Computed values

1. H-decorated O vacancy near the interface of amorphous La2O3 on amorphous SiO2, within non-crystalline SiO2, 0.3 Å from interface no. 1: TASK (remark: one site in one model; a metastable level in HSE06; the same calculation in HSE06 missed its lab check) (+1/0) charge transition level above the a-La2O3 VBM 4.24 eV